DFT results

When a sheet of Ti2MnTe6 (space group C2/m) (2 layers) is calculated with r²SCAN+rVV10, the cleavage energy is 0.38 J/m2.
We ran r²SCAN+rVV10 on the (010) surface of Pd8AuSn2 (space group Immm) (10.8 Å film) and found that its work function is 4.88 eV.